Calculations on SrNb2Cu2 [I4/mmm, no. 139] (same cell size and shape as SrNb2Ir2) with HSE06 yield a density of electronic states g(E) within roughly 0.2 eV on either side of the Fermi level of 1.232 states/eV per atom.
Calculations on Rh2In3 [P-3m1, no. 164] (-2.4% [0001] uniaxial strain) with PBEsol yield a V/N of 18.7 Å^3/atom.
Calculations on ordered Sr2SeBr0.5Cl1.5 [Cm, no. 8] with r²SCAN yield a static k value of 7.4.
Calculations on W5Mo4 [I4/mmm, no. 139] (10 GPa) with r²SCAN yield a lattice constant a of 9.383 angstrom, a unit cell dimension c of 3.128 angstrom, a ρ of 15.71 g/cc, a nearest-neighbor distance averaged over all atoms of 2.707 angstrom, a minimum first-shell distance around Mo of 2.705 angstrom and a maximum distance from Mo to its first-shell neighbors of 2.711 angstrom.
Calculations on TaNiGa [F-43m] (+1% biaxial strain in the (001) plane) with PBEsol (remark: without LO-TO splitting) yield a highest optical phonon frequency at Γ of 270 cm-1.
Calculations on CdMoN2 [P63/mmc, no. 194] with optPBE-vdW yield a V/N of 11.8 Å^3/atom.
With r²SCAN, we obtain for CdS [P42/mnm] (-3.6% uniaxial strain along [110]) a strain energy Es of 4.313 meV/atom and a stress along the uniaxial loading direction (positive for tension) of -1.387 GPa.
Calculations on TaW2Mo2C5 [P3m1] with SCAN yield an E_f of -0.15 eV per atom.